Simulation summary

Compound & Space group & Case & Theory & Result & measured \\
\hline
Ba5Bi3 & P63/mcm & - & PBE & density 5.99 g/cm³; energy above competing phases -31 meV/atom; cohesive energy 3.05 eV/atom; states at Fermi level 0.10 per eV per atom & density = 6.31 g/cm³ (Mn5Si3 type, X-ray diffraction) \\
ZrVSb (001) & P4/nmm, no. 129 & - & r2SCAN+rVV10 & work function 3.19 eV & - \\
ReSeS & F$\bar{4}$3m, no. 216 & - & GLLB-SC & calculated excess of the least direct gap over the band gap in GLLB-SC 0.55 eV & - \\
CoTaTe$_2$ & P2$_1$/c, no. 14 & compare: structure & PBEsol against the same structure & energy in PBEsol above the lower structure in its try's report 47 meV per atom & - \\